DFT results

Q: What does HSE06 hybrid DFT give for a neutral Ta interstitial in TaMo3S7Te in P3m1 (36-atom cell)?
A: The N(E) within ~0.4 eV of EF is 0.168 states/eV per atom.

Task: estimate the DFT-LDA result for Sc3As2Te in P63/mmc.
Answer: N(E) within ~0.4 eV of EF 0.313 states/eV per atom

Q: What does HSE06 hybrid DFT give for Te substituting for P in W3P in C2 (1 in 8)?
A: The N(E) within ~0.4 eV of EF is 0.488 states/eV per atom.

Task: estimate the BEEF-vdW result for HfTiNbTe6 in Cm.
Answer: N(E) within ~0.4 eV of EF 0.565 states/eV per atom and energy relative to the composition-weighted average of Hf2NbTe6 and Ti2NbTe6 in their C2/m forms 2.886 meV/atom

Q: What does HSE06 hybrid DFT give for La8PtPd5 in I-4?
A: The N(E) within ~0.4 eV of EF is 0.791 states/eV per atom.

Q: What does revTPSS give for Sc_{Yb} in antiperovskite Yb3PbO (8.33% Sc substitution)?
A: The N(E) within ~0.4 eV of EF is 0.297 states/eV per atom.

Q: What does DFT-LDA give for TiSn3SAsSe6 in Pm (middle pair)?
A: The N(E) within ~0.4 eV of EF is 0.290 states/eV per atom.

Task: estimate the HSE12s result for a neutral S vacancy (next to 3 Mo and 1 Y) in Chevrel-phase YMo6S8 in R-3 (30-atom cell).
Answer: N(E) within ~0.4 eV of EF 0.218 states/eV per atom

Task: estimate the HSE06 hybrid DFT result for Li_{Ga} (next to 8 Ga and 1 Ge) in Ga8Ge in C2/m (1/24 substitution).
Answer: N(E) within ~0.4 eV of EF 0.341 states/eV per atom

Q: What does HSE12s give for CoPtNiSi3 in R3m?
A: The N(E) within ~0.4 eV of EF is 0.356 states/eV per atom.

Task: estimate the HSE12s result for TiW3 in R-3m.
Answer: N(E) within ~0.4 eV of EF 0.641 states/eV per atom

Q: What does rev-vdW-DF2 give for a neutral O vacancy (5-fold site) in Mg6AlO8 in Fm-3m (60-atom cell)?
A: The N(E) within ~0.4 eV of EF is 0.493 states/eV per atom.

Q: What does r²SCAN+D3(BJ) give for TaMo3S4Se4 in Pm?
A: The N(E) within ~0.4 eV of EF is 0.283 states/eV per atom.

Q: What does r2SCAN meta-GGA give for Ti2TaC2N in P-3m1?
A: The N(E) within ~0.4 eV of EF is 0.340 states/eV per atom.

Task: estimate the r2SCAN meta-GGA result for Ba6O5F in C2/m.
Answer: N(E) within ~0.4 eV of EF 0.184 states/eV per atom

Task: estimate the vdW-DF3-opt1 result for Na_{Zr} in CdI2-type ZrTe2 (1/9 substitution).
Answer: N(E) within ~0.4 eV of EF 0.403 states/eV per atom

Q: What does DFT-LDA give for Sc3URe8 in P3m1?
A: The N(E) within ~0.4 eV of EF is 1.157 states/eV per atom, the spin polarization around the Fermi energy is 6.88 % and the largest on-site spin moment is 0.521 μ_B.

Task: estimate the BLYP result for Zr2MnZn in P4/mmm.
Answer: N(E) within ~0.4 eV of EF 0.903 states/eV per atom

Q: What does r2SCAN meta-GGA give for Mg4IrPtSi2 in P-6m2?
A: The N(E) within ~0.4 eV of EF is 0.167 states/eV per atom.

Q: What does MS-PBEl give for MgNi2Cu3 in P6/mmm?
A: The N(E) within ~0.4 eV of EF is 0.725 states/eV per atom.

Task: estimate the SG4 result for Bi_{Si} (site 4 of 7) in Si7C3 in Cm (1/21 substitution).
Answer: N(E) within ~0.4 eV of EF 0.114 states/eV per atom

Q: What does HISS give for Ni_{Cu} in TaPtCu4 in F-43m (6.25% Ni substitution) (remark: doubtful: the average over energy may be far from the value at the Fermi level itself, and can even change the other way)?
A: The N(E) within ~0.4 eV of EF is 0.310 states/eV per atom.

Task: estimate the WC result for Ag_{Fe} in full-Heusler Co2FeAl (1/8 substitution).
Answer: N(E) within ~0.4 eV of EF 0.526 states/eV per atom, spin polarization around the Fermi energy -10.93 %, total spin moment per cell 35.67 μ_B and largest on-site spin moment 2.750 μ_B

Q: What does MS1 give for MgScIr4Ga2 in P4/mmm?
A: The N(E) within ~0.4 eV of EF is 0.208 states/eV per atom.

Task: estimate the GGA-PBEsol result for Ge_{Ga} in MoMnGaC in P-3m1 (1/8 substitution).
Answer: N(E) within ~0.4 eV of EF 0.515 states/eV per atom, spin polarization around the Fermi energy -26.46 %, total spin moment per cell 16.73 μ_B and largest on-site spin moment 2.005 μ_B

Q: What does r2SCAN meta-GGA give for a neutral Ti vacancy in Ti2TaNbCo12 in P4/mmm (32-atom cell)?
A: The N(E) within ~0.4 eV of EF is 0.742 states/eV per atom, the spin polarization around the Fermi energy is -86.83 %, the total spin moment per cell is 21.73 μ_B and the largest on-site spin moment is 1.419 μ_B.

Q: What does DFT-LDA give for O substituting for N in Zr4AlN2 in Cmcm (1 in 8)?
A: The N(E) within ~0.4 eV of EF is 0.434 states/eV per atom.

Task: estimate the DFT-LDA result for Hf2CoNiSi2Ge2 in Pm.
Answer: N(E) within ~0.4 eV of EF 0.422 states/eV per atom

Q: What does GGA-PBEsol give for Sn_{Hf} in Hf2TiCN2 in P-3m1 (1/8 substitution)?
A: The N(E) within ~0.4 eV of EF is 0.333 states/eV per atom.

Task: estimate the HISS result for a neutral In vacancy in Ca3InNSb2 in Immm (35-atom cell).
Answer: N(E) within ~0.4 eV of EF 0.450 states/eV per atom

Task: estimate the r2SCAN meta-GGA result for Mg_{Sn} in IrSn2 in Fm-3m (1/16 substitution).
Answer: N(E) within ~0.4 eV of EF 0.445 states/eV per atom

Q: What does r²SCAN+SOC give for Ta_{Nb} (15-fold site) in Nb5AlSn2 in C2/c (1/20 substitution) (remark: doubtful: the cells may differ in a second way, such as a distortion that only some of them made, so their differences needn't come from the stated change)?
A: The N(E) within ~0.4 eV of EF is 0.566 states/eV per atom.